Calculated properties

| Compound | Case | Functional | Remark | E_seg(Ga) vs. slab center, negative means segregation is favored [eV per Ga] |
|---|---|---|---|---|
| free-standing (-111) slab of monoclinic (P21/c) Hf0.5Zr0.5O2 with 6 cation layers | alternating Hf and Zr planes, bare slab, 2 Ga replacing Hf plus 1 O vacancy per 44 Å² in-plane cell, dopants in the topmost cation layer | r2SCAN+rVV10 | this method missed its lab check | -0.831 |